First-principles data

Crystal & Theory & Remark & Result \\
\hline
ZnTe(110)/tetragonal ZrO$_2$(100) junction & r²SCAN+rVV10 with HSE06 band edges & - & valence offset (film less substrate) 2.94 eV; conduction offset (film less substrate) -0.715 eV \\
Sc$_2$S$_3$(001) on top of MgO(100) & r²SCAN+rVV10 & - & work of separation 0.635 J/m²; shortest distance across 2.13 Å; interface dipole 1.63 eV \\
Mo(110) on ScPO4(100) (zircon structure) & r²SCAN+rVV10 & this method failed a lab check: a work of adhesion's change between two substrates & work of separation 1.07 J/m²; work of adhesion (at most twice the metal's surface energy) 1.07 J/m²; contact angle 133 degrees \\
MgTe$_2$(110)/SrTiO$_3$(110) junction & r²SCAN+rVV10 with HSE06 band edges & - & valence offset (film less substrate) 2.91 eV; conduction offset (film less substrate) 1.31 eV \\